Nb2Se5 in I4/mmm, at 7.5 GPa by r2SCAN => computed band gap 0.00 eV
YAlN2 in P-4m2, on the lattice of YGaN2 by PBEsol => computed band gap 0.72 eV
Sn2SSe3 in Pm, no. 6, +1.6% [001] uniaxial strain by LDA (remark: doubtful: the k-points may have missed a band edge, or a crossing of bands) => computed band gap 0.34 eV
alpha-BeCl2 in Ibam by HSE06@PBE => computed band gap 7.86 eV
TaAgO3 in Fd-3m, no. 227, same cell size and shape as RuAgO3 by PBE => computed band gap 0.58 eV
SiP2O7 in P6_3/m, no. 176 by HSE06@PBE => computed band gap 7.88 eV
SiO2 in C2, no. 5, (001)-plane biaxial strain: -0.75% by HSE06@PBE => computed band gap 7.52 eV; vs experimental value: unstrained SiO2 (quartz, P3121): band gap 9.0 eV (approximate)
KLiTa2O6 in R3, no. 146, (0001)-plane biaxial strain: -1.5% by HSE06 => computed band gap 4.48 eV